First-principles data

Compound & Symmetry & System & Theory & Remark & Result & experiment \\
\hline
ordered Ga$_{0.8}$In$_{0.2}$N & Immm, no. 71 & - & GGA-PBEsol & - & hole mass (harmonic mean over directions) 0.603 m_e & - \\
ZnSe & P6$_3$mc, no. 186 & lattice parameters set to ZnS values & GGA-PBE & - & hole mass (harmonic mean over directions) 0.279 m_e & unstrained ZnSe (zincblende, F-43m): hole mass 0.6 m_e \\
CdZn5O6 & Cm & +0.8% biaxial strain in the (100) plane & AM05 & - & hole mass (harmonic mean over directions) 0.388 m_e; energy relative to the unstrained cell 0.877 meV/atom; mean in-plane stress, positive in tension 1.382 GPa & - \\
CaCN$_2$ & R-3m, no. 166 & +0.5% isotropic strain within the (0001) plane & GGA-PBEsol & - & hole mass (harmonic mean over directions) 0.825 m_e; energy relative to the unstrained cell 0.290 meV/atom; mean in-plane stress, positive in tension 0.570 GPa & - \\
ordered In$_{0.5}$Ga$_{0.5}$P & P3m1, no. 156 & -1.5% isotropic strain within the (10-10) plane & GGA-PBE & - & hole mass (harmonic mean over directions) 0.176 m_e; energy relative to the unstrained cell 4.813 meV/atom; mean in-plane stress, positive in tension -2.144 GPa & - \\
Cd2In3GaO8 & R-3m & - & GGA-PBE & doubtful & hole mass (harmonic mean over directions) 1.583 m_e & - \\
ZnP4 & P41212 & - & LAK & doubtful & hole mass (harmonic mean over directions) 2.263 m_e & - \\
Tl$_3$SbTe$_3$ & R3m, no. 160 & - & LDA & - & hole mass (harmonic mean over directions) 0.812 m_e & - \\